DFT results

## trigonal BaMg30B42 in P31m
DFT (r2SCAN) results
magnetization M: 0.0 μB/atom

## rhombohedral Pb4Hf9N6 in R-3m
DFT (r2SCAN) results
magnetization M: 0.0 μB/atom